Calculated properties

r2SCAN+rVV10 run on TaN(10-11) [P-6m2]/LaN(100) [Fm-3m] stack (remark: this method failed a lab check: work of separation) finished: W_sep = 3.51 J/m^2
r2SCAN+rVV10 run on Cu2CdSiTe4(110) [I-42m]/BAs(110) [F-43m] stack finished: W_sep = 0.763 J/m^2, shortest interatomic distance across the interface = 2.13 angstrom, dipole potential step across the interface = -0.0883 eV
r2SCAN+rVV10 run on Pm-3m RbMnF3(111) on 4H SiC(10-10) finished: W_sep = 1.93 J/m^2, shortest interatomic distance across the interface = 1.63 angstrom, dipole potential step across the interface = 0.344 eV
r2SCAN+rVV10 run on KNdTe2(0001) [R-3m]/InP(111)B [F-43m] stack, lattice match 2 finished: W_sep = 0.686 J/m^2, shortest interatomic distance across the interface = 2.83 angstrom, dipole potential step across the interface = -2.54 eV